Computed values

compound  case  method  Zn-Te distance (bond to the leaving group) [Å]
INT2 of the aqueous Br2 oxidation of the Zn-Te bond in the Zn(OH)(H2O)2-TeH cluster model of ZnTe  3 further explicit waters, etchant at 1 mol/L, multistep oxidation; at this point: with the bond whole and no new group other than water on the metal after the oxidant has split  B3LYP-D4/C-PCM  2.702